DFT results

formula; symmetry; case; functional; remark; result
CrRu2; P6_3/mmc, no. 194; -; PBEsol; -; "unit-cell parameter a 4.112 Å; c-axis length 5.237 Å; mass per unit volume 11.01 g/cm^3; average nearest-neighbor distance ⟨d_NN⟩ 2.456 Å; minimum nearest-neighbour distance 2.374 Å"
TiPd5Si; P4/mmm, no. 123; neutral Pd-on-Si antisite defect (PdSi), 28-atom cell, from the pure elements; r2SCAN; -; energy of formation 2.9 eV
ScVO3; R-3, no. 148; -; PBEsol; -; wavenumber of the lowest-lying optical phonon at the Brillouin zone centre (negative if imaginary) 185.2 cm⁻¹
Ga4N3As; Pm; Sb substituting for As, 1 in 4; r2SCAN; -; "unit-cell parameter a 5.579 Å; cell length b 3.372 Å; c-axis length 5.982 Å; ⟨d_NN⟩ (dopant site, 4-fold coordination) 2.459 Å; volume change per atom 2.072 %"
In4Se3S; Pmm2; -; HSE06+D3(BJ); -; "computed maximum bandgap in the neighbourhood of the Fermi energy 1.269 eV; computed energy gap between occupied and unoccupied states 1.269 eV"
RhWO5; Pmma, no. 51; -; LDA; -; computed VBM–CBM gap 0.0 eV
MgCdZnSe3; P3m1, no. 156; -; HISS; -; computed VBM–CBM gap 2.5 eV
tetragonal AgInSe2; -; Ti dopant on an In site (TiIn), 1 in 8; WC; doubtful: it includes the strain energy of another functional's geometry; substitutional energy -0.6 eV